Calculated properties

formula; case; functional; shift in the cell's outward dipole moment in the adsorbed-product state, referenced to the surface before the step [e Å]
α-quartz SiO2(0001) surface with 9.7 geminal OH groups per nm²; etch step (*O)2Si(OH)2 + HCOOH(g) → (*O)Si(OCHO)(OH)2 + *OH (HCOOH breaking the Si-O back bond), supercell cross-section 1.44 nm²; r2SCAN+rVV10; 0.02